{"compound": "BaAuSn", "system": "(11-20)-oriented slab, thickness ≈ 12 Å, Ge substituted for the outermost Sn", "method": "DFT (PBEsol)", "theoretical band gap E_g [eV]": 0.00}
{"compound": "tetragonal Ti3O4", "space_group": "I4/mmm", "method": "r2SCAN+D3(BJ)-ATM", "density of states within about 0.4 eV of the Fermi energy [states/eV per atom]": 0.354}
{"compound": "triclinic Tl5In3Zr2Te8", "space_group": "P1", "method": "r2SCAN meta-GGA", "mean separation ⟨d⟩ between indium and its 4 closest neighbors [Å]": 3.260}
{"compound": "monoclinic RuOsTe4 (110) surface", "space_group": "P2/m", "system": "9.6 Å thin film", "method": "HISS+SOC", "electron affinity χ [eV]": 3.93}